| Formula | Space group | Case | Theory | Remark | Result | experiment |
|---|---|---|---|---|---|---|
| orthorhombic Sc2GaN3 | Immm, #71 | - | DFT-r2SCAN | - | hole mass (harmonic mean over directions) 0.461 m_e | - |
| rhombohedral ordered In0.5Sc0.5N | R3m, #160 | - | DFT-PBEsol | - | hole mass (harmonic mean over directions) 0.930 m_e; shear modulus (Hill average) 45.89 GPa; Young's modulus (Hill average) 124.3 GPa; elastic constant C11 230.7 GPa; elastic constant C12 114.2 GPa | - |
| ZnTe | F-43m | -0.5% biaxial strain in the (110) plane | DFT-PBE | - | hole mass (harmonic mean over directions) 0.195 m_e | unstrained ZnTe (zincblende, F-43m): hole mass = 0.65 m_e (300 K) |
| Ruddlesden-Popper Sr2TiO4 | - | - | DFT-r2SCAN | - | hole mass (harmonic mean over directions) 1.497 m_e | - |
| rock-salt SrSe | - | uniaxial strain ∥ [110]: -0.8% | DFT (LDA) | - | hole mass (harmonic mean over directions) 0.381 m_e; energy relative to the unstrained cell 0.409 meV/atom; uniaxial stress, positive in tension -0.566 GPa | - |
| YScIn2N4 | P4mm | - | DFT (LDA) | doubtful | hole mass (harmonic mean over directions) 0.730 m_e | - |
| tetragonal AlBN2 | P-4m2, #115 | biaxial ε_∥ = -2%, (110) plane | DFT-PBEsol | - | hole mass (harmonic mean over directions) 0.696 m_e; shear modulus (Hill average) 181.2 GPa; Young's modulus (Hill average) 450.2 GPa; energy relative to the unstrained cell 9.696 meV/atom; mean in-plane stress, positive in tension -9.803 GPa | - |
| monoclinic Na3Sc2InS6 | C2/m, #12 | - | DFT-PBEsol | - | hole mass (harmonic mean over directions) 0.504 m_e; shear modulus (Hill average) 32.81 GPa; Young's modulus (Hill average) 81.85 GPa; highest zone-centre vibration of the computed cell 321.6 cm⁻¹; energy of mixing from NaInS2 and NaScS2 in the R-3m structure 20.11 meV/atom; Poisson's ratio (Hill average) 0.247 | - |